{"compound": "SrAg2GaSn", "space_group": "I4mm", "system": "neutral Ga-on-Ag antisite, 25-atom cell, from the pure elements", "method": "HSE06", "remark": "doubtful: it includes the strain energy of another functional's geometry", "defect formation enthalpy ΔHf [eV]": -0.37}
{"compound": "YbAl₂Ge₂", "space_group": "P-3m1, trigonal", "system": "neutral Yb vacancy, 30-atom cell, chemical potentials of the pure elements", "method": "GGA-PBEsol", "defect formation enthalpy ΔHf [eV]": 3.00}